DFT results

RbK2ScV2O8(01-11) (space group P-3m1, #164) was studied in r2SCAN meta-GGA, where its specific surface energy equals 0.57 J/m^2.
Within r2SCAN+rVV10, the (10-13) surface of YRh2 (space group P63/mmc) is found to have a specific surface energy of 2.12 J/m^2.
Within DFT (PBEsol), the (107) surface of Hf2Ag (space group I4/mmm) is found to have a specific surface energy of 1.86 J/m^2.
Within r2SCAN meta-GGA, Nb4CuSi(1 1 0) (space group P4/mcc, #124) is found to have a specific surface energy of 2.58 J/m^2.